Task: estimate the r²SCAN+rVV10 result for a Rb<sub>2</sub>Cu<sub>2</sub>ZrS<sub>4</sub>(010) slab (space group C2/m, monoclinic) (7.6 Å thick layer).
Answer: electron affinity χ 2.5 eV

Q: What does HSE06 give for a neutral Ga vacancy (V<sub>Ga</sub>) in SrZn<sub>3</sub>Ga<sub>2</sub> (space group P6/mmm, hexagonal) (calculated in a cell of 36 atoms)?
A: The DOS within ~0.4 eV of E<sub>F</sub> is 0.274 states/eV per atom.